When the recoil ejection of Mo from the surface of molybdenum (110) (clean starting surface, added sulfur coverage 3.6 nm⁻²) (θ = 0° kick along the outward normal to Mo, 8.081 eV, anchored by 10 Mo-Mo and 1 Mo-S bonds, 1.68 Å below the highest atom, 0.84 nm² cell, 0 K, single trajectory) is calculated with r2SCAN molecular dynamics, the height gained by the molybdenum atom after 135.73 fs is 3.52 Å, the height gained by the molybdenum atom after 173.95 fs is 4.03 Å and the height gained by the molybdenum atom after 216.42 fs is 4.52 Å.